First-principles data

rev-vdW-DF2 predicts that the reaction 2 MoOCl4(g) + 4 H2(g) + 4/3 NH3(g) → Mo2N(s) + 1/6 N2(g) + 8 HCl(g) + 2 H2O(g) (remark: this method missed its lab check, putting depositions too far uphill) has an electronic energy change of the reaction, ΔE of 1.58 eV, a free energy change of the reaction at 200 °C, 1 bar of each gas of -0.48 eV, a free energy change of the reaction at 300 °C, 1 bar of each gas of -0.91 eV and a free energy change of the reaction at 400 °C, 1 bar of each gas of -1.32 eV. RPBE//rev-vdW-DF2 gives the reaction 5 Ni(Me-amd)2(g) + 7/2 Al(CH3)3(g) → Ni5Al3(s) + 1/2 Al(Me-amd)(CH3)2(g) + 19/2 CH3CHNCH3(g) + 19/2 HCN(g) + 19/2 CH4(g) (Me-amd: N,N'-dimethylacetamidinate) (remark: this method missed its lab check, putting depositions too far uphill) an electronic energy change of the reaction, ΔE of -2.81 eV, a free energy change of the reaction at 200 °C, 1 bar of each gas of -17.67 eV, a free energy change of the reaction at 300 °C, 1 bar of each gas of -20.46 eV and a free energy change of the reaction at 400 °C, 1 bar of each gas of -23.21 eV. rev-vdW-DF2 gives the reaction TiCl4(g) + 3 SiH3N(CH3)2(g) → TiSi(s) + 3 CH3NCH2(g) + 2 SiCl2(g) + 6 H2(g) (remark: this method missed its lab check, putting depositions too far uphill) an electronic energy change of the reaction, ΔE of 7.10 eV, a free energy change of the reaction at 200 °C, 1 bar of each gas of 2.02 eV, a free energy change of the reaction at 300 °C, 1 bar of each gas of 1.12 eV and a free energy change of the reaction at 400 °C, 1 bar of each gas of 0.22 eV. rev-vdW-DF2 predicts that the reaction Sc(MeCp)3(g) + SiH2Cl2(g) → ScSi(s) + 3 cyclo[C(CH2)CHCHCHCH](g) + 3/2 H2(g) + 2 HCl(g) (remark: this method missed its lab check, putting depositions too far uphill) has an electronic energy change of the reaction, ΔE of 6.98 eV, a free energy change of the reaction at 200 °C, 1 bar of each gas of 3.45 eV, a free energy change of the reaction at 300 °C, 1 bar of each gas of 2.83 eV and a free energy change of the reaction at 400 °C, 1 bar of each gas of 2.21 eV. RPBE//rev-vdW-DF2 predicts that the reaction Ir(acac)3(g) + 18 HCOOH(g) → Ir(s) + 33 CO(g) + 39/2 H2(g) + 9 H2O(g) (acac: acetylacetonate) (remark: this method missed its lab check, putting depositions too far uphill) has an electronic energy change of the reaction, ΔE of 31.04 eV, a free energy change of the reaction at 200 °C, 1 bar of each gas of -3.88 eV, a free energy change of the reaction at 300 °C, 1 bar of each gas of -9.91 eV and a free energy change of the reaction at 400 °C, 1 bar of each gas of -15.95 eV. r²SCAN+rVV10//rev-vdW-DF2 gives the reaction 67/5 CuAl(s) + Cu(P(CH3)3)Cp(g) → 8/5 Cu9Al4(s) + 3/2 Al4C3(s) + AlP(s) + 7/2 CH4(g) (remark: this method missed its lab check, putting depositions too far uphill) an electronic energy change of the reaction, ΔE of -5.78 eV, a free energy change of the reaction at 200 °C, 1 bar of each gas of -7.17 eV, a free energy change of the reaction at 300 °C, 1 bar of each gas of -7.40 eV and a free energy change of the reaction at 400 °C, 1 bar of each gas of -7.63 eV. optB88-vdW//rev-vdW-DF2 predicts that Ni(CO)4(g) + 2 Si2H6(g) → NiSi2(s) + 4 CO(g) + 2 H2(g) + 2 SiH4(g) (remark: this method missed its lab check, putting depositions too far uphill) has an electronic energy change of the reaction, ΔE of 1.38 eV, a free energy change of the reaction at 200 °C, 1 bar of each gas of -1.73 eV, a free energy change of the reaction at 300 °C, 1 bar of each gas of -2.31 eV and a free energy change of the reaction at 400 °C, 1 bar of each gas of -2.89 eV. r²SCAN+rVV10//rev-vdW-DF2 predicts that the reaction 5/2 Zr(CH3)2Cp2(g) + Si2Cl6(g) + 10 H2(g) → ZrSi2(s) + 3/2 ZrCl4(g) + 15 C2H4(g) (remark: this method missed its lab check, putting depositions too far uphill) has an electronic energy change of the reaction, ΔE of 2.67 eV, a free energy change of the reaction at 200 °C, 1 bar of each gas of -0.06 eV, a free energy change of the reaction at 300 °C, 1 bar of each gas of -0.88 eV and a free energy change of the reaction at 400 °C, 1 bar of each gas of -1.64 eV. RPBE//rev-vdW-DF2 predicts that the reaction HfCpCl3(g) + SiH3CH3(g) → HfSi(s) + 8/7 CpH(g) + 2/7 CH4(g) + 3 HCl(g) (remark: this method missed its lab check, putting depositions too far uphill) has an electronic energy change of the reaction, ΔE of 4.28 eV, a free energy change of the reaction at 200 °C, 1 bar of each gas of 2.80 eV, a free energy change of the reaction at 300 °C, 1 bar of each gas of 2.51 eV and a free energy change of the reaction at 400 °C, 1 bar of each gas of 2.23 eV. RPBE//rev-vdW-DF2 predicts that the reaction Co(tmeda)Cl2(g) + HCHO(g) → Co(s) + CH3N(CH3)CHCHN(CH3)CH3(g) + CO(g) + H2(g) + 2 HCl(g) (tmeda: tetramethylethylenediamine) (remark: this method missed its lab check, putting depositions too far uphill) has an electronic energy change of the reaction, ΔE of 1.73 eV, a free energy change of the reaction at 200 °C, 1 bar of each gas of -0.71 eV, a free energy change of the reaction at 300 °C, 1 bar of each gas of -1.12 eV and a free energy change of the reaction at 400 °C, 1 bar of each gas of -1.53 eV. RPBE//rev-vdW-DF2 gives the reaction W((CH3)3CN)2(N(CH3)2)2(g) + BH3(g) → W(s) + BH2N(CH3)2(g) + HN(CH3)2(g) + 3 C2H4(g) + 2 HCN(g) + 2 H2(g) (remark: this method missed its lab check, putting depositions too far uphill) an electronic energy change of the reaction, ΔE of 3.98 eV, a free energy change of the reaction at 200 °C, 1 bar of each gas of -1.72 eV, a free energy change of the reaction at 300 °C, 1 bar of each gas of -2.76 eV and a free energy change of the reaction at 400 °C, 1 bar of each gas of -3.79 eV. r²SCAN+rVV10//rev-vdW-DF2 gives MoSi2(s) deposition via Mo(N(CH3)2)4(g) + 2 SiH3CH3(g) → MoSi2(s) + 4 CH3NCH2(g) + 4 H2(g) + 2 CH4(g) (remark: this method missed its lab check, putting depositions too far uphill) an electronic energy change of the reaction, ΔE of 1.37 eV, a free energy change of the reaction at 200 °C, 1 bar of each gas of -3.61 eV, a free energy change of the reaction at 300 °C, 1 bar of each gas of -4.52 eV and a free energy change of the reaction at 400 °C, 1 bar of each gas of -5.42 eV. rev-vdW-DF2 gives the reaction TaH3Cp2(g) + 2/3 Si3H8(g) → TaSi2(s) + 2 CpH(g) + 19/6 H2(g) (remark: this method missed its lab check, putting depositions too far uphill) an electronic energy change of the reaction, ΔE of -0.78 eV, a free energy change of the reaction at 200 °C, 1 bar of each gas of -2.85 eV, a free energy change of the reaction at 300 °C, 1 bar of each gas of -3.26 eV and a free energy change of the reaction at 400 °C, 1 bar of each gas of -3.68 eV. RPBE//rev-vdW-DF2 gives the reaction 3 Cu(P(CH3)3)Cp(g) + 4 Al(CH3)3(g) → Cu3Al(s) + 3 AlCp(g) + 3 P(CH3)3(g) + 12 CH3(g) (remark: this method missed its lab check, putting depositions too far uphill) an electronic energy change of the reaction, ΔE of 20.36 eV, a free energy change of the reaction at 200 °C, 1 bar of each gas of 12.32 eV, a free energy change of the reaction at 300 °C, 1 bar of each gas of 10.91 eV and a free energy change of the reaction at 400 °C, 1 bar of each gas of 9.52 eV. rev-vdW-DF2 gives the reaction Ti(N(CH3)2)2Cl2(g) + 6 SiHCl3(g) → TiSi2(s) + 3 SiCl4(g) + 2 CH3NCH2(g) + SiCl2(g) + H2(g) + 6 HCl(g) (remark: this method missed its lab check, putting depositions too far uphill) an electronic energy change of the reaction, ΔE of 8.94 eV, a free energy change of the reaction at 200 °C, 1 bar of each gas of 4.84 eV, a free energy change of the reaction at 300 °C, 1 bar of each gas of 4.10 eV and a free energy change of the reaction at 400 °C, 1 bar of each gas of 3.35 eV. RPBE//rev-vdW-DF2 gives the reaction 1/7 Mo5Si3(s) + SiH4(g) → 5/7 MoSi2(s) + 2 H2(g) (remark: not checked against measurements) an electronic energy change of the reaction, ΔE of -0.56 eV, a free energy change of the reaction at 200 °C, 1 bar of each gas of -1.04 eV, a free energy change of the reaction at 300 °C, 1 bar of each gas of -1.13 eV and a free energy change of the reaction at 400 °C, 1 bar of each gas of -1.23 eV. optB88-vdW//rev-vdW-DF2 predicts that the reaction 5 ZrSi2(s) + Zr(N(CH3)2)4(g) → 2 ZrSi(s) + 8 SiC(s) + 4 ZrN(s) + 12 H2(g) (remark: this method missed its lab check, putting depositions too far uphill) has an electronic energy change of the reaction, ΔE of -8.98 eV, a free energy change of the reaction at 200 °C, 1 bar of each gas of -16.73 eV, a free energy change of the reaction at 300 °C, 1 bar of each gas of -17.80 eV and a free energy change of the reaction at 400 °C, 1 bar of each gas of -18.90 eV. optB88-vdW//rev-vdW-DF2 predicts that the reaction Ir(hfac)(CO)2(g) → 5/6 IrF6(s) + 1/6 Ir(s) + 5 C(s) + 2 CO2(g) + HF(g) (hfac: hexafluoroacetylacetonate) (remark: this method missed its lab check, putting depositions too far uphill) has an electronic energy change of the reaction, ΔE of -0.90 eV, a free energy change of the reaction at 200 °C, 1 bar of each gas of -2.10 eV, a free energy change of the reaction at 300 °C, 1 bar of each gas of -2.33 eV and a free energy change of the reaction at 400 °C, 1 bar of each gas of -2.56 eV. r²SCAN+rVV10//rev-vdW-DF2 gives the reaction 4 Pt(s) + B2H6(g) → 2 Pt2B(s) + 3 H2(g) (remark: not checked against measurements) an electronic energy change of the reaction, ΔE of -1.05 eV, a free energy change of the reaction at 200 °C, 1 bar of each gas of -2.54 eV, a free energy change of the reaction at 300 °C, 1 bar of each gas of -2.77 eV and a free energy change of the reaction at 400 °C, 1 bar of each gas of -3.01 eV. optB88-vdW//rev-vdW-DF2 predicts that the reaction 5 Ti(N(CH3)2)4(g) + 3 Si2H6(g) → Ti5Si3(s) + 20 CH3NCH2(g) + 13 H2(g) + 3 SiH4(g) (remark: this method missed its lab check, putting depositions too far uphill) has an electronic energy change of the reaction, ΔE of 27.00 eV, a free energy change of the reaction at 200 °C, 1 bar of each gas of 5.29 eV, a free energy change of the reaction at 300 °C, 1 bar of each gas of 1.51 eV and a free energy change of the reaction at 400 °C, 1 bar of each gas of -2.30 eV. optB88-vdW//rev-vdW-DF2 predicts that the reaction Ni(tmeda)Cl2(g) + H2O(g) → Ni(s) + tmeda(g) + 1/2 O2(g) + 2 HCl(g) (tmeda: tetramethylethylenediamine) (remark: this method missed its lab check, putting depositions too far uphill) has an electronic energy change of the reaction, ΔE of 3.22 eV, a free energy change of the reaction at 200 °C, 1 bar of each gas of 1.79 eV, a free energy change of the reaction at 300 °C, 1 bar of each gas of 1.55 eV and a free energy change of the reaction at 400 °C, 1 bar of each gas of 1.32 eV. RPBE//rev-vdW-DF2 predicts that the reaction Mo2N(s) + MoI4(g) → 2 MoI2(s) + MoN(s) (remark: this method missed its lab check, putting depositions too far uphill) has an electronic energy change of the reaction, ΔE of -1.06 eV, a free energy change of the reaction at 200 °C, 1 bar of each gas of 0.20 eV, a free energy change of the reaction at 300 °C, 1 bar of each gas of 0.45 eV and a free energy change of the reaction at 400 °C, 1 bar of each gas of 0.70 eV. r²SCAN+rVV10//rev-vdW-DF2 gives the reaction Ru(PhEt)(chd)(g) + 5/2 (CH3)3CNH2(g) → Ru(s) + 43/4 C2H4(g) + 5/2 HCN(g) (PhEt: ethylbenzene, chd: 1,3-cyclohexadiene) (remark: this method missed its lab check, putting depositions too far uphill) an electronic energy change of the reaction, ΔE of 13.09 eV, a free energy change of the reaction at 200 °C, 1 bar of each gas of 4.21 eV, a free energy change of the reaction at 300 °C, 1 bar of each gas of 2.57 eV and a free energy change of the reaction at 400 °C, 1 bar of each gas of 0.95 eV. r²SCAN+rVV10//rev-vdW-DF2 predicts that the reaction Co(iPr-amd)2(g) + 2 SiH4(g) → CoSi2(s) + 2 CH3CH(CH3)NC(CH3)NC(CH3)CH3(g) + 5 H2(g) (iPr-amd: N,N'-diisopropylacetamidinate) (remark: this method missed its lab check, putting depositions too far uphill) has an electronic energy change of the reaction, ΔE of -0.31 eV, a free energy change of the reaction at 200 °C, 1 bar of each gas of -3.31 eV, a free energy change of the reaction at 300 °C, 1 bar of each gas of -3.85 eV and a free energy change of the reaction at 400 °C, 1 bar of each gas of -4.39 eV.